Calculations on Sr₂Rh₂Sn₃ [C2/m] with r²SCAN yield a mean Bader effective charge Q_B of Sr of 1.34 e, a mean Bader effective charge Q_B of Rh of -1.09 e and a mean Bader effective charge Q_B of Sn of -0.17 e.

Calculations on Rb3ICl2 [P-3m1] with r²SCAN+rVV10 shifted to the HSE06 gap yield an E_onset (direct absorption, α = 1/μm) of 4.93 eV, a theoretical absorption onset energy minus bandgap of 0.14 eV, an E_onset (direct absorption, α = 10/μm) of 6.14 eV, an optical absorption coefficient for vertical transitions at a wavelength of 589 nm of 0.00 per μm and an ideal solar cell efficiency η (thickness L = 0.5 μm, direct absorption) of 0.0 %.

Calculations on TiTaCrCo [F4̄3m] with r²SCAN yield a ΔH_f of -0.1 eV per atom.

Calculations on YRh₂B₂ [I4/mmm] with r²SCAN yield an unscreened Drude plasma energy of 5.04 eV, a minimum unscreened ħω_p over polarizations of 4.51 eV, a lowest plasmon energy of 14.46 eV, a solar absorptance at zero transmittance of 47 %, a luminous transmittance of a 10 nm thick film of 31 % and a spectral width of the indefinite-permittivity range of 0.00 eV.